DFT results

compound, symmetry, case, method, remark, result
B2 PtAl, Pm-3m, -, LAK, doubtful, density of states within about 0.4 eV of the Fermi energy 0.327 states/eV per atom
Ba3CaIr2O9, P-3m1, "Vac(O)[0] (next to 1 Ir), 30 atoms/cell", PBEsol, -, density of states within about 0.4 eV of the Fermi energy 0.512 states/eV per atom; spin polarisation near the Fermi level 3.23 %; total spin moment ms of the cell 4.88 μB; highest spin magnetic moment among all atomic sites 0.739 μB
Y5AgZn2, Fmmm, "Cd(Zn), 1 out of 8", r2SCAN, -, density of states within about 0.4 eV of the Fermi energy 1.044 states/eV per atom
CaMg3Cu3, P6_3/m, -, r2SCAN+D3(BJ)-ATM, -, density of states within about 0.4 eV of the Fermi energy 0.350 states/eV per atom
V3Cr5, Im-3m, -, HSE06, -, density of states within about 0.4 eV of the Fermi energy 0.582 states/eV per atom
Cu3AsS4, P-43m, "Pd(Cu), dopant: Pd, 16.7%", HSE06, -, density of states within about 0.4 eV of the Fermi energy 0.171 states/eV per atom
Ti4AlCN2, P6_3/mmc, "Pb(Al), dopant: Pb, 12.5%", PBEsol, -, density of states within about 0.4 eV of the Fermi energy 0.402 states/eV per atom
Y2Zn5Si, P21/m, -, HSE06, -, density of states within about 0.4 eV of the Fermi energy 0.290 states/eV per atom
Nb5O2, I4/mmm, -, r2SCAN+rVV10, -, density of states within about 0.4 eV of the Fermi energy 0.561 states/eV per atom
LaCu4Al8, C2/m, -, HSE06, -, density of states within about 0.4 eV of the Fermi energy 0.225 states/eV per atom
Hf2Ni3CuAl2, P3m1, -, r2SCAN+SOC, -, density of states within about 0.4 eV of the Fermi energy 0.453 states/eV per atom
CaC2-type yttrium dicarbide, -, -, LDA, -, density of states within about 0.4 eV of the Fermi energy 0.266 states/eV per atom
TaRhSi, Pnma, "Ag(Rh), dopant: Ag, 12.5%", SOGGA11, -, density of states within about 0.4 eV of the Fermi energy 0.398 states/eV per atom
ScHfIrPd, F-43m, -, rev-vdW-DF2, -, density of states within about 0.4 eV of the Fermi energy 0.677 states/eV per atom
BaCu2InS4, I-42m, -, LDA, -, density of states within about 0.4 eV of the Fermi energy 0.349 states/eV per atom
SnSeTe, Pnma, -, PBEsol+D3(BJ), -, density of states within about 0.4 eV of the Fermi energy 0.249 states/eV per atom